r2SCAN meta-GGA gives a (10-11) slab of AlB2-type ScB2 (space group P6/mmm) a surface formation energy of 2.45 J/m2.

r2SCAN meta-GGA gives the Pd-Cu compound Pd4Cu3 (space group C2/m) a magnetic moment per atom of 0.00 μB/atom.

r2SCAN meta-GGA gives a (110) slab of zinc blende InN a valence band maximum below the vacuum level of 5.27 eV.

linear response in r²SCAN gives the La-Pd-Zn compound La6Pd13Zn4 (space group Im-3m) a r2SCAN e-ph coupling parameter λ (incl. SOC correction, if any) of 0.25.

HSE06 hybrid DFT gives Mg2NbN3 (space group P21/c) a heat of formation of -1.09 eV per atom.

DFT (PBEsol) gives calcium chromium carbide (CaCr4C4) (space group I4/m) a shear modulus of elasticity of 81 GPa and a Young modulus of 214 GPa.

In experiments on MgZn2 (η', distorted Ni2In (B8_2) type, P21/m), the density is 4.34 g/cm³ (density from lattice constants, precipitate in Al-Zn-Mg alloy, electron diffraction). r²SCAN+rVV10 predicts that η-MgZn2 (space group P6_3/mmc) has a mass density of 5.42 g/cc, an energy relative to competing phases of -21 meV per atom, a cohesion energy of 1.88 eV per atom and a total DOS at the Fermi energy of 0.21 per eV per atom.

r²SCAN+U gives magnesium platinum oxide (MgPt3O6) (space group Cmmm) a cell volume per atom of 11.2 Å³ per atom.

r²SCAN+rVV10, with independent particles predicts that indium bismuth phosphide (In2BiP) (space group I-42d) has a k_film(193 nm) of 2.17 and a n (film, λ = 193 nm) of 0.99.

r2SCAN meta-GGA gives 3R-CuRhO2 a magnetic moment per atom of 0.00 μB/atom.

r²SCAN+rVV10 gives Pb2B2O5 (space group P21/c) a calculated Eg of 3.49 eV.

HSE06+D3 gives Sn4GeTe4Se (space group R3m) a calculated Eg of 0.27 eV.